{"formula": "a-InGaZnO4 obtained at a quenching rate of 270 K ps⁻¹", "case": "Ga atom (bonded to 4 O; 3.17 Å from the defect) at interstitial H (charge -1; as H on metal; nearest metals In at 1.8 Å, Zn at 2.0 Å, Zn at 2.5 Å, Ga at 3.2 Å and Zn at 3.2 Å)", "xc": "HSE06 on r2SCAN geometries", "remark": "such values missed their lab check; a learned potential made the glass; usually not the lowest form at this charge; includes a lasting rearrangement of the glass", "NQCC C_Q for Ga-71 [MHz]": 16.4}
{"formula": "amorphous multicomponent oxide with In, Ga and Zn cations in a mole ratio of 1:2:1", "case": "Ga atom (bonded to 4 O; 2.99 Å from the defect) at interstitial H (charge +1; as a hydroxyl; nearest metals Ga at 2.4 Å, Ga at 2.4 Å, Zn at 2.4 Å, Ga at 2.7 Å and Zn at 2.9 Å)", "xc": "r2SCAN", "remark": "such values missed their lab check; a learned potential made the glass", "NQCC C_Q for Ga-71 [MHz]": 19.7, "quadrupolar asymmetry parameter η_Q": 0.81}
{"formula": "amorphous Ga2O3", "case": "Ga atom (bonded to 4 O at 1.82 to 1.90 Å) (the lower in coupling of 2 such), defect-free, quenched sample 1", "xc": "r2SCAN with semicore states", "remark": "such values missed their lab check; a learned potential made the glass", "NQCC C_Q for Ga-71 [MHz]": 18.7}
{"formula": "amorphous In-Ga-Zn oxide (In:Ga:Zn = 1:3:2)", "case": "Ga atom (bonded to 4 O; 3.27 Å from the defect) at an O vacancy holding one H (charge +1; as H on metal; the missing O was bonded to 2 Ga and 1 Zn; nearest metals Ga at 2.0 Å, Ga at 2.0 Å, Zn at 2.9 Å, Ga at 3.2 Å and Ga at 3.3 Å)", "xc": "r2SCAN", "remark": "such values missed their lab check; a learned potential made the glass; the sign means little, as η is near 1", "NQCC C_Q for Ga-71 [MHz]": -7.3, "quadrupolar asymmetry parameter η_Q": 0.99}
{"formula": "amorphous multicomponent oxide with In, Ga and Zn cations in a mole ratio of 2:1:2", "case": "Ga atom (bonded to 5 O; 3.91 Å from the defect) at an O vacancy (charge 0; the missing O was bonded to 1 In, 1 Ga and 1 Zn; nearest metals Zn at 1.7 Å, In at 1.8 Å, Ga at 2.4 Å, Zn at 2.9 Å and In at 3.2 Å)", "xc": "LAK on r2SCAN geometries", "remark": "such values missed their lab check; a learned potential made the glass", "NQCC C_Q for Ga-71 [MHz]": -17.9}
{"formula": "amorphous In-Ga-Zn oxide (In:Ga:Zn = 2:3:1)", "case": "Ga atom (bonded to 4 O at 1.81 to 1.90 Å) (the lower in coupling of 2 such), defect-free, quenched sample 2", "xc": "r2SCAN", "remark": "such values missed their lab check; a learned potential made the glass", "NQCC C_Q for Ga-71 [MHz]": 15.7, "quadrupolar asymmetry parameter η_Q": 0.31}
{"formula": "amorphous In-Ga oxide (In:Ga = 1:5)", "case": "Ga atom (bonded to 4 O; 3.86 Å from the defect) at an O vacancy holding one H (charge -1; as H on metal; the missing O was bonded to 3 Ga; nearest metals Ga at 1.6 Å, In at 1.8 Å, Ga at 2.1 Å, Ga at 3.1 Å and Ga at 3.4 Å)", "xc": "HSE06 on r2SCAN geometries", "remark": "such values missed their lab check; a learned potential made the glass; metals trap two of the electrons, and in HSE06 such forms are almost never as stable as charge +1", "NQCC C_Q for Ga-71 [MHz]": 7.3}
{"formula": "a-InGaO (In:Ga = 2:1)", "case": "Ga atom (bonded to 5 O; 3.89 Å from the defect) at an O vacancy holding one H (charge +1; as H on metal; the missing O was bonded to 2 In and 1 Ga; nearest metals In at 2.0 Å, In at 2.1 Å, Ga at 2.8 Å, In at 3.1 Å and Ga at 3.2 Å)", "xc": "HSE06 on r2SCAN geometries", "remark": "such values missed their lab check; a learned potential made the glass; includes a lasting rearrangement of the glass", "NQCC C_Q for Ga-71 [MHz]": 12.9}